NiSi2 (nickel disilicide) (Fm-3m), Si_Ni | PBEsol + dilute-defect thermodynamics (remark: not checked against measurements; the real crystal may never be dilute in its defects) | effective formation energy at low temperature (stoichiometric crystal): 1.16 eV
gas-phase dissociation BCl(NMe3) → B(NMe3) + Cl | PBE0-D3(BJ)//ωB97X-D3(BJ) (remark: not checked against measurements) | bond dissociation energy at 0 K: 4.79 eV